At the r2SCAN level, Mg3Pd2Ga in P4/mmm shows a calculated band gap of 0.00 eV.

According to r2SCAN+rVV10, C₈H₁₀N₄O₂ in P-1 has a hole mass (at 7° from [101]) of 1.2 m_e, a hole mass (at 18° from [110]) of 13 m_e and a hole mass (at 23° from [1−1−1]) of 34 m_e.

According to r2SCAN, Ba₃Li₂O₆Ta in P-3m1 has a resistivity times mean free path along worst axis of 313 ×10⁻¹⁶ Ω m² and a spin polarisation of current of 39 %.

At the r2SCAN level, RhSnTa₆ in Pm-3 shows a volume of 17.8 Å³ per atom.

According to r2SCAN, CoPd3 in P4/mmm has an absorption of a small sphere in water (400 to 700 nm) of 15 μm²/μm³ and an absorption of a small sphere in water (700 to 1350 nm) of 3.1 μm²/μm³.

At the r2SCAN shifted to the HSE06 gap level, Rb3(O2)F5 in Cc shows a refractive index at long wavelengths of 1.43, an electronic permittivity of 2.04, a refractive index at 589 nm of 1.46, a birefringence at long wavelengths of 0.163, a birefringence at 589 nm of 0.200 and a Abbe number of 12.

At the r2SCAN+rVV10 shifted to the HSE06 gap level, γ-BrH₄N in P4/nmm shows an onset of direct absorption at 1 per μm of 5.67 eV, a calculated onset above band gap of 0.08 eV, an onset of direct absorption at 10 per μm of 6.36 eV, a direct absorption at 589 nm of 0.00 per μm and an efficiency of an ideal solar cell 0.5 μm thick by direct absorption of 0.0 %.

At the r2SCAN level, As₂GeS₃Y₆ in C2/m (remark: metallic, and in good metals electrons carry most of the heat) shows a bulk over shear modulus of 1.47, a longitudinal sound speed of 5.62 km/s, a transverse sound speed of 3.36 km/s, a mean sound speed of 3.72 km/s, a Debye temperature of 388 K and a minimum lattice thermal conductivity of 0.84 W/(m K).

At the r2SCAN+rVV10 level, Ba₆NP₃ in R-3 shows a calculated band gap of 0.91 eV.

According to r2SCAN, IrO₄Pt in I4₁md has an energy above hull of 23 meV/atom, a cohesive energy of 4.79 eV/atom, a density of 11.6 g/cm³ and a formation energy with spin-orbit coupling of -0.797 eV/atom.

According to r2SCAN, A-site-ordered spinel Cr₄CuGaS₈ has a shear modulus of 48.0 GPa, a Young's modulus of 124 GPa, a Poisson ratio of 0.29, a density of 4.04 g/cm³, a hydrostatic bulk modulus of 96.9 GPa and a universal anisotropy index of 0.10.

According to r2SCAN, ZrTi2Te in Cmcm has a permittivity at 633 nm (ε1) of 2.4 and a permittivity at 633 nm (ε2) of 20.

At the r2SCAN+rVV10 level, Mg2SnBi in P4/mmm shows a plasma frequency of 9.24 eV, a rms Fermi velocity of 14.3 ×10⁵ m/s, a resistivity times mean free path of 8.54 ×10⁻¹⁶ Ω m², a lowest plasma frequency of 7.52 eV, a highest plasma frequency of 9.99 eV and a resistivity times mean free path along best axis of 7.58 ×10⁻¹⁶ Ω m².

According to HSE06, C₁₅H₁₅NO in P2₁ has a calculated band gap of 5.27 eV.

At the r2SCAN level, Ce₃N₈Nd₄Pm in R-3m shows a states at the Fermi level per eV per atom of its element (Ce 5d) of 0.20, a states at the Fermi level per eV per atom of its element (Ce 4f) of 1.82, a states at the Fermi level per eV per atom of its element (Nd 5d) of 0.30, a states at the Fermi level per eV per atom of its element (Pm 5d) of 0.18 and a states at the Fermi level per eV per atom of its element (N 2p) of 0.043.

At the r2SCAN level, ordered ScSb₀.₇₅P₀.₂₅ in Cmmm shows a mean interband ε2 from 800 to 2500 nm of 12.